Computed values

Task: estimate the HSE result for interstitial H near the HfO2/In-terminated InAs(001) interface (4.7 Å into the amorphous HfO2 from interface 2, the lower cation-terminated (001) face of InAs against HfO2, bonded to 1 O at charge +1, bonded to 2 Hf at charge -1) (remark: one site in one model; one charge is only metastable; this method missed its lab check).
Answer: thermodynamic charge-state transition energy (+1/0) from the valence band top of InAs 2.87 eV, thermodynamic transition level (+1/0), energy below the conduction band edge of InAs -2.62 eV, Fermi level above the amorphous HfO2 VBM at which charge states +1 and 0 have equal formation energy 5.22 eV, (+1/0) charge transition level below the CBM of amorphous HfO2 0.33 eV, thermodynamic charge-state transition energy (+1/-1) from the valence band top of InAs 1.20 eV and thermodynamic transition level (+1/-1), energy below the conduction band edge of InAs -0.95 eV

Q: What does HSE give for interstitial H near the interface of Al2O3 on In-terminated InAs(001) (4.5 Å into the amorphous Al2O3 from interface 2, the lower cation-terminated (001) face of InAs against Al2O3, bonded to 1 O at charge +1, bonded to 2 Al at charge -1) (remark: one site in one model; one charge is only metastable; includes a wider rearrangement of the stack; not converged with the cell's size; its depth differs with its charge; this method missed its lab check)?
A: The thermodynamic charge-state transition energy (+1/-1) from the valence band top of InAs is 1.92 eV, the thermodynamic transition level (+1/-1), energy below the conduction band edge of InAs is -1.68 eV, the Fermi level above the amorphous Al2O3 VBM at which charge states +1 and -1 have equal formation energy is 3.96 eV and the (+1/-1) charge transition level below the CBM of amorphous Al2O3 is 1.48 eV.